Calculated properties

At the revTPSS level, rhombohedral Ir3AlY2 (R-3m) shows a density of states within about 0.4 eV of the Fermi level of 0.578 states/eV per atom.

According to rVV10, trigonal Mn3Se4Te2 (P3m1) has a density of states within about 0.4 eV of the Fermi level of 0.622 states/eV per atom, a spin polarisation near the Fermi level of -6.43 % and a largest spin moment on one atom of 3.143 μB.

According to rVV10, orthorhombic SnW2TaS8 (Imm2) has a density of states within about 0.4 eV of the Fermi level of 0.230 states/eV per atom.

According to PBEsol, Zn substituting for Pt in Pt2Si (I4/mmm) (3.12% Zn) has a density of states within about 0.4 eV of the Fermi level of 0.299 states/eV per atom.

According to PBEsol, a silver-for-indium substitution in rhombohedral InZr2C (R-3m) (1 in every 7 substituted) has a density of states within about 0.4 eV of the Fermi level of 0.419 states/eV per atom.

At the PBEsol level, tetragonal PtTa4 (I4/m) shows a density of states within about 0.4 eV of the Fermi level of 0.747 states/eV per atom.

At the N12 level, Y2Zn5Si (P21/m) shows a density of states within about 0.4 eV of the Fermi level of 0.377 states/eV per atom.

According to OFR2, Ta5WAl2C4 (P-3m1) has a density of states within about 0.4 eV of the Fermi level of 0.314 states/eV per atom.

At the LDA level, tetragonal AlAg6Mg (P4/mmm) shows a density of states within about 0.4 eV of the Fermi level of 0.284 states/eV per atom.

According to WC, a lithium-for-gallium substitution (5-fold site) in tetragonal Ga3ZnLa (I4mm) (1 in every 15 substituted) has a density of states within about 0.4 eV of the Fermi level of 0.302 states/eV per atom.

At the PBEsol level, a cobalt-for-platinum substitution (next to 8 Fe, 2 Ni and 2 Pt) in monoclinic NiPt3Fe4 (C2/m) (doped with 8.33% cobalt) shows a density of states within about 0.4 eV of the Fermi level of 0.848 states/eV per atom, a spin polarisation near the Fermi level of -25.13 %, a net spin moment of the cell of 51.74 μB and a largest spin moment on one atom of 2.839 μB.

According to LDA, hexagonal Sc3C2Sb (P63/mmc) (remark: doubtful: the average over energy may be far from the value at the Fermi level itself, and can even change the other way) has a density of states within about 0.4 eV of the Fermi level of 0.551 states/eV per atom.

According to HSE06, the neutral iridium vacancy in tetragonal IrLaCaSr2 (P4/mmm) (30-atom simulation cell) has a density of states within about 0.4 eV of the Fermi level of 0.753 states/eV per atom.

According to LDA, AgGaTe2 (R3m) has a density of states within about 0.4 eV of the Fermi level of 0.266 states/eV per atom.

At the PBEsol level, Cr2AlC MAX phase (P63/mmc) shows a density of states within about 0.4 eV of the Fermi level of 0.843 states/eV per atom.

According to HSE06, a zinc-for-platinum substitution (site 1 of 2) in tetragonal Pt4RhV5 (P4/mmm) (doped with 12.5% zinc) has a density of states within about 0.4 eV of the Fermi level of 0.608 states/eV per atom.

According to PBEsol, a chromium-for-tungsten substitution in rhombohedral MoWTaP3 (R3) (1 in every 4 substituted) has a density of states within about 0.4 eV of the Fermi level of 0.471 states/eV per atom.

At the r2SCAN+rVV10 level, neutral copper on the nickel site in hexagonal CuNi (P63/mmc) (36-atom simulation cell) (remark: doubtful) shows a density of states within about 0.4 eV of the Fermi level of 0.938 states/eV per atom and a net spin moment of the cell of 4.973 μB.

At the PBEsol level, the neutral lanthanum vacancy (3-fold site) in orthorhombic Ir2La5Sb (Fmmm) (32-atom simulation cell) shows a density of states within about 0.4 eV of the Fermi level of 0.925 states/eV per atom.

According to HSE06, Z-phase CrNbN has a density of states within about 0.4 eV of the Fermi level of 0.289 states/eV per atom.

At the HSE06 level, monoclinic Ga4Pd4Y3 (C2/m) shows a density of states within about 0.4 eV of the Fermi level of 0.442 states/eV per atom.

According to TASK, Sc2RhZn (Fm-3m) has a density of states within about 0.4 eV of the Fermi level of 0.519 states/eV per atom.

According to PBEsol, the neutral tantalum vacancy in cubic CoFeTaTi (F-43m) (32-atom simulation cell) has a density of states within about 0.4 eV of the Fermi level of 0.871 states/eV per atom, a spin polarisation near the Fermi level of 25.47 % and a largest spin moment on one atom of 0.998 μB.

At the HSE06 level, tetragonal Ta2LaSiGeC (P4mm) shows a density of states within about 0.4 eV of the Fermi level of 0.409 states/eV per atom.